First-principles data

Formula	Case	Method	Remark	min E<sub>seg</sub> vs. substitutional solute in bulk Mo (E<sub>seg</sub> < 0: segregation favored) [eV]
Ir at the Σ9 (114)[1-10] symmetric tilt grain boundary in bcc Mo	one solute atom per 0.84 nm²	RPBE	the same calculation in r2SCAN missed its lab check	-1.36